DFT results

MACE-MPA-0+D3(BJ) (machine-learned potential) run on AgLaSeTe in #166 finished: volume = 28.6 Å³/atom